Formula  Space group  System  Theory  Remark  Result
barium silicide Ba2Si  Pnma, #62  (001) surface plane, d_slab = 5.0 Å  r²SCAN+D3(BJ)  -  E_surf 0.43 J/m2
2H-ScCuO2  -  copper-site iridium (Ir_Cu), on 1 of 8 sublattice sites  vdW-DF-cx  doubtful: it includes the strain energy of another functional's geometry  energy of substitution 3.03 eV
scandium copper germanide ScCuGe  P-62m, #189  (10-10) surface plane, d_slab = 11.1 Å  HISS  doubtful: it includes the strain energy of another functional's geometry  E_surf 1.82 J/m2
W2S2TeSe  Imm2, #44  -  LDA  doubtful: it includes the strain energy of another functional's geometry  energy relative to the composition-weighted average of WSSe and WSTe in their P-6m2 forms -1.019 meV atom⁻¹
Hf5MnFe4 intermetallic  P4/mmm, #123  (110) surface plane, d_slab = 8.8 Å  r²SCAN+rVV10  doubtful: it includes the strain energy of another functional's geometry  E_surf 2.35 J/m2
BaGeTe3  P-1  -  LDA  doubtful: it includes the strain energy of another functional's geometry  ΔEf -0.66 eV/atom
VW intermetallic  Fd-3m, #227  (001) surface plane, d_slab = 12.2 Å  AM05  -  magnetic moment 0.29 μB/atom
Mg2In4Ga  P1  Sn substituting for In (site 8 of 8), 1 in 16  PBEsol  -  energy of substitution -0.06 eV